r²SCAN predicts that ScMgRh (I4mm) has a plasma energy of 1.78 eV, a √⟨v_F²⟩ of 3.52 ×10⁵ m/s, a product of electrical resistivity ρ and carrier mean free path λ of 59.3 ×10⁻¹⁶ Ω m², a min. plasma freq. of 1.60 eV, a maximum plasma energy ħω_p of 2.10 eV and a ρλ product along the best axis of 43.6 ×10⁻¹⁶ Ω m².
r²SCAN gives gallium antimonate (GaSbO4) (P21/c) a V/N of 10.8 Å^3/atom.
r²SCAN gives Sc5Al (Cmmm) a net magnetization of 0.00 μ_B/atom.
r²SCAN gives Na4LiReO6 (C2/m) a NN Re–O separation of 1.86 Å, a NN Li–O separation of 2.09 Å and a NN Na–O separation of 2.26 Å.
r²SCAN gives Sc5Pt4Al (P4/mmm) an Im ε_inter at ħω = 0.5 eV of 55, an Im ε_inter at ħω = 0.75 eV of 44, an Im ε_inter at ħω = 1 eV of 20, an Im ε_inter at ħω = 1.25 eV of 12, an Im ε_inter at ħω = 1.5 eV of 12 and an Im ε_inter at ħω = 2 eV of 9.4.
r2SCAN+rVV10 predicts that K2NaScCl6 (P21/c) has a V/N of 25.9 Å^3/atom.
r²SCAN gives Y7Rh2Se2 (Imm2) a NN Y–Rh separation of 2.80 Å and a NN Y–Se separation of 2.98 Å.
r²SCAN gives Pd2GaAl2 (P-3m1) a formation enthalpy of -0.71 eV/atom.
r²SCAN predicts that Mn3Co5 (Cmmm) has a wavelength of the dip in R(λ) of 510 nm and a reflectivity at the bottom of the spectral dip of 47 %.
r²SCAN gives La8RhAu5 (I-4) a formation enthalpy of -0.73 eV/atom.
r²SCAN gives LaRu2Si2N (I4/mmm) a volume-specific absorption cross-section σ_abs/V of a small sphere in H₂O (400–700 nm) of 16 μm²/μm³ and a volume-specific absorption cross-section σ_abs/V of a small sphere in H₂O (700–1350 nm) of 7.7 μm²/μm³.
r²SCAN predicts that Sc3CSeF (P21/m) has a ρλ product along the least favorable axis of 62.7 ×10⁻¹⁶ Ω m².